vdW-DF2 run on LaCuAg3Si2 (lanthanum copper silver silicide) (Amm2, #38), biaxial ε_∥ = +3%, (001) plane finished: mean density of states in a window of roughly ±0.2 eV centred on E_F = 0.367 states/eV per atom
HSE06+BSE run on H2 Lu1 O2 S2 Y1 (Pm, #6), biaxial ε_∥ = -1.2%, (001) plane (remark: doubtful) finished: binding energy E_b of the lowest-energy direct exciton = 0.522 eV
PBEsol run on Mo-Fe-Pt compound MoFe2Pt3 (P4/mmm, #123), biaxial ε_∥ = -0.8%, (001) plane finished: mean density of states in a window of roughly ±0.2 eV centred on E_F = 0.707 states/eV per atom, electron spin polarization in an energy window around E_F = -11.39 %, largest single-site spin moment (m_max) = 2.848 Bohr magnetons, average in-plane normal stress (+ tensile, − compressive) = -3.203 GPa
r2SCAN+rVV10 run on Ti2NbNi3Cu3Al3 (Imm2) finished: mean density of states in a window of roughly ±0.4 eV centred on E_F = 0.353 states/eV per atom